Computed values

Formula  Space group  Method  Energy of mixing from HgTe and CdTe in the F-43m structure [meV/atom]
Cd3HgTe4  P-43m  revTPSS  3.236